rev-vdW-DF2//r2SCAN+rVV10 run on crystalline ScF3 (Pm-3m), etch reaction ScF3(s) + 2 CH3COOH(g) → ScF(CH3COO)2(g) + 2 HF(g) (remark: only r2SCAN+rVV10 has a lab check's verdict) finished: overall reaction energy, normalized per atom removed = 2.78 eV
ωB97M-V//r2SCAN+rVV10 run on fluorinated monoclinic HfO2(-111), with 18.3 F per nm², reaction Hf* + 4 F* + 4 HCOOH(g) → Hf vacancy + Hf(HCOO)4(g) + 4 HF(g) at a top Hf atom (originally bonded to 6 F; already out on the surface, 6.3 Å from its lattice site), in a rebuilt form of the surface, 1.31 nm² cell (remark: r2SCAN+rVV10 missed its lab check on which materials etch; the last uptake includes an O atom's return to its site; the surface has many rebuilt forms, and lower ones may exist; the surface is metastable, as it has a lower form) finished: overall reaction energy, normalized per atom removed = 3.07 eV
r2SCAN+rVV10 run on MgF2 (110), reaction Mg* + 2 F* + 2 H(Me2amd)(g) → Mg vacancy + Mg(Me2amd)2(g) + 2 HF(g) (Me2amd = N,N'-dimethylacetamidinate) at a top Mg atom (originally bonded to 5 F), 1.58 nm^2 surface supercell (remark: this method missed its lab check on which materials etch) finished: overall reaction energy, normalized per atom removed = 6.37 eV
rev-vdW-DF2//r2SCAN+rVV10 run on β-ZrF4(100) with one added ZrF4 unit, reaction Zr* + 4 F* + 2 SiH4(g) → ZrH2F2(g) + 2 SiH3F(g) at the added Zr atom (originally bonded to 6 F), 1.54 nm² cell (remark: r2SCAN+rVV10 missed its lab check on which materials etch) finished: overall reaction energy, normalized per atom removed = 3.69 eV
ωB97M-V//r2SCAN+rVV10 run on amorphous ZrF4, reaction Zr* + 4 F* + 4 H2(g) → Zr vacancy + ZrH4(g) + 4 HF(g) at a top Zr atom (originally bonded to 6 F), 1.39 nm^2 surface supercell (remark: r2SCAN+rVV10 missed its lab check on which materials etch; one site of one small amorphous model) finished: overall reaction energy, normalized per atom removed = 12.15 eV
RPBE//r2SCAN+rVV10 run on bulk SnO2 (P42/mnm), etch reaction SnO2(s) + 4 CH3SH(g) → Sn(SCH3)4(g) + 2 H2O(g) (remark: only r2SCAN+rVV10 has a lab check's verdict) finished: overall reaction energy, normalized per atom removed = -0.72 eV